Computed values

r²SCAN gives Mg2NiZn3 (space group R-3m, no. 166) a width of hyperbolic range of 0.00 eV and a mean interband ε2 from 800 to 2500 nm of 37.
r²SCAN+rVV10 gives SrY5Te6 (space group C2/m) a width of hyperbolic range of 0.00 eV and a mean interband ε2 from 800 to 2500 nm of 9.3.
r²SCAN predicts that CaScPd2Al4 (space group Amm2, no. 38) has a width of hyperbolic range of 0.00 eV and a mean interband ε2 from 800 to 2500 nm of 32.
r²SCAN predicts that La2Ni3PtSn4 (space group P-4m2, no. 115) has a width of hyperbolic range of 0.00 eV and a mean interband ε2 from 800 to 2500 nm of 26.
r²SCAN predicts that LaAg2Zn5 (space group Immm, no. 71) has a width of hyperbolic range of 0.00 eV and a mean interband ε2 from 800 to 2500 nm of 44.
r²SCAN predicts that AgAu4Zn2Si (space group R-3m, no. 166) has a width of hyperbolic range of 0.00 eV and a mean interband ε2 from 800 to 2500 nm of 51.
r²SCAN gives BaNiIn3 (space group I4mm, no. 107) a width of hyperbolic range of 0.00 eV and a mean interband ε2 from 800 to 2500 nm of 30.
r²SCAN gives AgSn2 (space group I4/mmm) a width of hyperbolic range of 0.00 eV and a mean interband ε2 from 800 to 2500 nm of 49.
r²SCAN predicts that Sr2GaSn6 (space group Amm2) has a width of hyperbolic range of 0.00 eV and a mean interband ε2 from 800 to 2500 nm of 39.
r²SCAN predicts that Sc3Ni3Ga (space group Cmcm, no. 63) has a width of hyperbolic range of 0.00 eV and a mean interband ε2 from 800 to 2500 nm of 42.
r²SCAN predicts that La2CuZn3Al4 (space group P-4m2, no. 115) has a width of hyperbolic range of 0.00 eV and a mean interband ε2 from 800 to 2500 nm of 26.
r²SCAN predicts that Sr2NiRh3Ga4 (space group P-4m2, no. 115) has a width of hyperbolic range of 0.00 eV and a mean interband ε2 from 800 to 2500 nm of 47.
r²SCAN predicts that Sr2YAu4Ga3 (space group P-4m2, no. 115) has a width of hyperbolic range of 0.00 eV and a mean interband ε2 from 800 to 2500 nm of 38.
r²SCAN gives Ir2Zn3 (space group C2/m, no. 12) a width of hyperbolic range of 0.00 eV and a mean interband ε2 from 800 to 2500 nm of 37.
r²SCAN gives Ca2PtCu (space group Amm2, no. 38) a width of hyperbolic range of 0.00 eV and a mean interband ε2 from 800 to 2500 nm of 19.
r²SCAN gives YIrAsO (space group P4/nmm, no. 129) a width of hyperbolic range of 0.58 eV and a mean interband ε2 from 800 to 2500 nm of 3.6.
r²SCAN gives ScNi2Ga2 (space group I4/mmm) a width of hyperbolic range of 0.00 eV and a mean interband ε2 from 800 to 2500 nm of 34.
r²SCAN gives PdAu2Bi (space group P4/mmm, no. 123) a width of hyperbolic range of 0.00 eV and a mean interband ε2 from 800 to 2500 nm of 32.
r²SCAN gives Mo9NiSi6 (space group I-42m, no. 121) a width of hyperbolic range of 0.00 eV and a mean interband ε2 from 800 to 2500 nm of 61.
r²SCAN gives Ti2RhPd (space group P4/mmm) a width of hyperbolic range of 0.00 eV and a mean interband ε2 from 800 to 2500 nm of 36.
r²SCAN predicts that Y2Pd4CuAs3 (space group P-4m2) has a width of hyperbolic range of 0.00 eV and a mean interband ε2 from 800 to 2500 nm of 32.
r²SCAN gives Sr2Mg4Ag3Zn (space group P-4m2, no. 115) a width of hyperbolic range of 0.00 eV and a mean interband ε2 from 800 to 2500 nm of 42.
r²SCAN predicts that CaPd2Zn4 (space group P42/mnm) has a width of hyperbolic range of 0.00 eV and a mean interband ε2 from 800 to 2500 nm of 19.
r²SCAN gives Sr3Zn9Ga2 (space group Immm, no. 71) a width of hyperbolic range of 0.00 eV and a mean interband ε2 from 800 to 2500 nm of 53.
r²SCAN predicts that In2Ga2Sn (space group C2/m, no. 12) has a width of hyperbolic range of 0.00 eV and a mean interband ε2 from 800 to 2500 nm of 96.
r²SCAN predicts that Yb2IrIn8 (space group P4/mmm, no. 123) has a width of hyperbolic range of 0.00 eV and a mean interband ε2 from 800 to 2500 nm of 55.
r²SCAN predicts that Ta4CoRh (space group P4/mcc, no. 124) has a width of hyperbolic range of 0.00 eV and a mean interband ε2 from 800 to 2500 nm of 59.
r²SCAN predicts that ordered CaNi2Sb0.5As1.5 (space group P-4m2, no. 115) has a width of hyperbolic range of 0.00 eV and a mean interband ε2 from 800 to 2500 nm of 30.
r²SCAN+rVV10 gives CaHfSb (space group P4/nmm, no. 129) a width of hyperbolic range of 0.30 eV and a mean interband ε2 from 800 to 2500 nm of 11.
r²SCAN predicts that MgPt3Zn2 (space group P4/mmm, no. 123) has a width of hyperbolic range of 0.00 eV and a mean interband ε2 from 800 to 2500 nm of 21.
r²SCAN gives Ba2MgAg3 (space group Fmmm, no. 69) a width of hyperbolic range of 0.00 eV and a mean interband ε2 from 800 to 2500 nm of 25.
r²SCAN predicts that YNiP (space group P-6m2, no. 187) has a width of hyperbolic range of 0.00 eV and a mean interband ε2 from 800 to 2500 nm of 17.